Computed values

transition-state theory on optB88-vdW//r2SCAN+rVV10 predicts that tris(tert-butoxy)(hydroxy)silane adsorbed on methylated amorphous SiO2 (a model of SiOCH), with 2.8 Si-CH3 and 1.4 OH per nm² (1.45 nm² cell, gas at 10 Pa) (remark: not checked against measurements; one patch of a glass that a learned potential made; the slab may have a lower form) has a log10 of the equilibrium fractional coverage by the intact molecule at 250 °C, ignoring reactions of -3.6.